Calculated properties

1. Cu(111) surface under thermal ALD of Cu with [CuI]3, O2 and H2 supplied in turn, doses: 10 Pa for 2 s then 100 Pa for 10 s then 100 Pa for 10 s, with 5 s purges: a mean-field microkinetic model on optB88-vdW//rev-vdW-DF2 (worse than guessing on published processes) (remark: this model missed its lab check; growth may be false or begin too cold, as the functionals may put it too far downhill; saturation is unsure, as dense layers rebuild the surface; self-limited growth) net GPC (Cu, 300 °C) 5.3 atoms/nm²